Computed values

Q: What does r²SCAN+D3(BJ) give for Zr_Y in YCu2BiO2Se2 [No. 99] (1 in every 4 substituted) (remark: doubtful: the moment doesn't fit the electron count, so bands are partly filled on this k-mesh)?
A: The net spin magnetization integrated over the cell is 0.815 μB and the max. atomic spin moment ms is 0.301 μB.

Task: estimate the r²SCAN+D3(BJ) result for S_Te in Sb2Se2Te [No. 160] (1 in every 7 substituted).
Answer: length of lattice vector a 4.092 Å, unit-cell edge length c 29.59 Å, average of the 3 shortest interatomic distances from the doping site 2.657 Å and relative change in volume per atom -0.874 %

Q: What does r²SCAN+rVV10 give for Zn_Al in ZrPt3Al2 [No. 194] (1 in every 12 substituted)?
A: The ΔE_sub is 0.87 eV.

Q: What does SevenNet-l3i5 (machine-learned potential) give for Zr3Mn3Ir3Si2Ge [No. 44]?
A: The heat of formation is -0.53 eV atom⁻¹.

Q: What does r²SCAN give for a (100) slab of Ti3Co [No. 44] (film thickness 7.1 Å)?
A: The density of states within about 0.2 eV of the Fermi energy is 1.219 states/eV per atom.

Task: estimate the optB88-vdW result for Y8ZnTe4Se3 [No. 166].
Answer: density of states within about 0.4 eV of the Fermi energy 0.459 states/eV per atom

Task: estimate the HSE result for a (110) surface slab of Ca5PdAu4 (t ≈ 8 Å, outermost Au atoms replaced with Ag).
Answer: work function φ 2.95 eV

Q: What does GGA-PBEsol give for K_Ba in Ba2In2O5 [No. 12] (doped with 25% potassium)?
A: The net spin magnetization integrated over the cell is 1 μB and the max. atomic spin moment ms is 0.494 μB.

Task: estimate the MS1 result for neutral Mn_Ni (site 2 of 2) in MnNi3 [No. 139] (32-atom supercell, Mn-rich conditions) (remark: not the ground state; doubtful: it includes the strain energy of another functional's geometry).
Answer: formation energy E_f -0.12 eV

Q: What does HSE12s give for CaTaAs2 [No. 166]?
A: The density of states within about 0.4 eV of the Fermi energy is 0.385 states/eV per atom.

Q: What does HSE give for neutral Vac_O (site 6 of 6) in Ti3VO6 [No. 6] (30-site supercell) (remark: doubtful)?
A: The net spin magnetization integrated over the cell is 1 μB and the max. atomic spin moment ms is 1.952 μB.

Q: What does GGA-PBEsol give for BaFe2Si2 [No. 139]?
A: The mean atomic volume is 18.3 Å³ per atom.

Task: estimate the HSE result for the (110) surface of La5NS4 [I4/mmm] (8.6 Å film).
Answer: work function φ 1.96 eV

Task: estimate the rVV10 result for an atomically thin sheet of Ti2Sn3S4Se6 [No. 8] (1 ML).
Answer: heat of formation -0.58 eV atom⁻¹

Q: What does vdW-DF2 give for a (10-10) slab of La2Cu3Al [No. 194] (film thickness 9.6 Å)?
A: The work function φ is 1.92 eV.

Q: What does GGA-PBEsol give for vanadium on the W site in W2RhCo [No. 139] (1 in every 16 substituted)?
A: The density of states within about 0.4 eV of the Fermi energy is 0.632 states/eV per atom.